Calculated properties

| Crystal | Space group | System | Functional | Remark | Result |
|---|---|---|---|---|---|
| rhombohedral RbAlC2O6 | R-3, no. 148 | - | GGA-PBEsol | - | electron effective mass 1.40 m0 |
| tetragonal CaLaS2 | P4/mmm, no. 123 | - | r²SCAN | - | volume per atom 24 Å³ per atom |
| Ni4MgSb | C2/m | on the lattice of Ni4ZnSb | SOGGA | - | calculated band gap 0.0 eV |
| K5NCl2 | R-3m | - | r²SCAN | - | density ρ 1.908 g cm⁻³; mean distance to the closest neighbouring atom 2.955 Å; length of lattice vector a 4.940 Å; c lattice constant 34.63 Å; K-site bond distance averaged over the first neighbor shell 3.068 Å |
| Hg3Zn3S4Se2 | P3m1 | - | r²SCAN | - | formation energy from the elements -0.5 eV/atom |
| monoclinic SrSn2Br5Cl | Cm, no. 8 | - | r²SCAN | - | volume per atom 34 Å³ per atom |
| tetragonal V3Se2 | I4/mmm, no. 139 | - | PET-MAD-S 1.6 (machine-learned potential) | doubtful: it includes the strain energy of another functional's geometry | formation energy from the elements -0.7 eV/atom |
| cubic MgTiCuZn | F-43m, no. 216 | at 10 GPa | WC | - | electronic density of states near the Fermi level (within about 0.2 eV) 0.502 states/eV per atom; average Fermi velocity 4.295 10⁵ m/s |